Calculated properties

Q: What does r2SCAN meta-GGA give for ZnWO₄ in P2/c, no. 13?
A: The density is 7.90 g/cm³, the energy above competing phases is -55 meV/atom and the cohesive energy is 5.59 eV/atom.
Measurements on ZnWO4 (P2/c) find a density of 7.87 g/cm³.

Task: estimate the r2SCAN meta-GGA result for YHf2N3 in P-3m1.
Answer: density 10.87 g/cm³, energy above competing phases 16 meV/atom, cohesive energy 7.14 eV/atom and states at Fermi level 0.25 per eV per atom

Q: What does r2SCAN meta-GGA give for Rb₃Mg₂H₇ in I4/mmm, no. 139?
A: The density is 2.73 g/cm³, the energy above competing phases is 4 meV/atom and the cohesive energy is 2.16 eV/atom.

Q: What does r2SCAN+rVV10 give for In₄AsP₃ in Amm2, no. 38?
A: The density is 4.98 g/cm³, the energy above competing phases is 4 meV/atom and the cohesive energy is 3.39 eV/atom.

Q: What does r2SCAN meta-GGA give for K2NaAlO3 in Cmme?
A: The density is 2.75 g/cm³, the energy above competing phases is -10 meV/atom and the cohesive energy is 4.34 eV/atom.

Q: What does r2SCAN meta-GGA give for Rb₂B₁₂H₁₂ in Fm3̄, no. 202?
A: The density is 1.63 g/cm³, the energy above competing phases is -112 meV/atom and the cohesive energy is 4.41 eV/atom.

Q: What does r2SCAN meta-GGA give for VMnCoGa in P-43m?
A: The density is 7.92 g/cm³, the energy above competing phases is 53 meV/atom, the cohesive energy is 4.13 eV/atom and the states at Fermi level is 0.52 per eV per atom.

Task: estimate the r2SCAN+U result for Mg₃Ni₃MnO₈ in C2/m, no. 12.
Answer: density 4.93 g/cm³ and energy above competing phases 0 meV/atom